| compound | system | theory | Wiberg bond order from Sn to the ligand's phenolic O | Wiberg index of the tin–water bond |
|---|---|---|---|---|
| [Sn(C₆H₄O₂)(H₂O)₂] (solvent: water) | distorted seesaw, singlet, ligand bound by 2 phenolic O; ligand, in any protonation state: catecholate | ωB97M-V/SMD//B3LYP-D4 with no outer waters | 0.55 | 0.19 |